According to ωB97M-V without VV10//ωB97X-D3(BJ), gaseous TeMePh (name: methyl(phenyl)tellurium) (remark: not checked against measurements) has an average static electronic dipole polarizability of 18.9 Å^3.